Calculated properties

According to r2SCAN ΔSCF on r2SCAN+rVV10 geometries, a W atom (in F5W; bonded to 5 F, and to O of the surface) of the adsorbed product of the step O-H* + WF6 → O-WF5* + HF on α-quartz SiO₂(10-10) with 7.6 vicinal ≡Si-OH per nm² (adsorbate coverage of 0.76 per nm²) (remark: not checked against measurements; the product may have lower forms; less sure, as electrons probably drifted into a level that the hole pulls down; less sure for a transition metal in a compound) has a W 4f7/2 core-level shift with respect to W bound to 6 F atoms in gaseous WF₆ of -1.92 eV and a final-state component ΔE_final of the W 4f7/2 shift from W bonded to 6 F in WF₆ gas of -1.40 eV.